DFT results

crystal, space group, system, theory, result
CsMgAlF6 (cesium magnesium aluminum fluoride), "Imma, orthorhombic", -, DFT-r2SCAN, bulk modulus 68 GPa
intermetallic Mn2TiSn, "Fm-3m, cubic", -, DFT-r2SCAN, shear modulus 43 GPa; Young's modulus 111 GPa
Rh2SiB, P-3m1, -, DFT-r2SCAN, volume 12.1 Å³/atom
Cd3TeO5, P21, -, "PET-MAD, harmonic, on a structure that the potential relaxed and DFT didn't", "lowest optical phonon at Γ (negative if imaginary) by a learned potential 20 cm⁻¹; highest phonon at Γ without the LO shift by a learned potential 712 cm⁻¹; lowest phonon among the waves that double the cell (negative if imaginary) by a learned potential -43 cm⁻¹; most imaginary phonon (negative, or 0 if there is none) by a learned potential -43 cm⁻¹; top of the phonon spectrum by a learned potential 719 cm⁻¹"
Mn2SiTe4, "Pnma, orthorhombic", -, DFT-HSE06, theoretical least direct gap 0.72 eV
intermetallic CoNi2Zn, "Fm-3m, cubic", -, DFT-r2SCAN, shear modulus 51 GPa; Young's modulus 141 GPa
LiMgCr6GaC3, "P3m1, trigonal", -, DFT-r2SCAN, energy of formation 0.04 eV/atom
Ag2NbO3 (silver niobium oxide), "P2_1/c, monoclinic", -, DFT-r2SCAN, density 6.96 g/cm³; energy above competing phases 9 meV/atom; cohesive energy 5.19 eV/atom; states at Fermi level 0.08 per eV per atom
intermetallic VRh2Be, "Fm-3m, cubic", "double counting: fixed, bands: pbesol, kelvin: 600", "PBEsol+DMFT at 600 K with a fixed double counting, paramagnetic", "paramagnet's gap by DMFT 0.0 eV; mass enhancement by DMFT 1.32; electronic heat capacity coefficient γ by DMFT, per formula unit 13.1 mJ/(mol K²); paramagnet's largest lasting local moment along one axis by DMFT 0.45 μB; largest instantaneous local moment along one axis by DMFT 1.85 μB"
LiSr2BiTe (lithium strontium bismuth telluride), "P4/nmm, tetragonal", -, vdW-DF3-opt2, density 5.38 g/cm³
Zn3CoTaN4 (zinc cobalt tantalum nitride), "P2_1/c, monoclinic", -, DFT-r2SCAN, largest atomic moment 1.77 μB; magnetisation 0.00 T; lead of parallel spins over the best other order -4 meV per magnetic atom
MgInSi (magnesium indium silicide), "P-1, triclinic", -, DFT-r2SCAN, density 4.20 g/cm³; energy above competing phases 55 meV/atom; cohesive energy 2.98 eV/atom; states at Fermi level 0.26 per eV per atom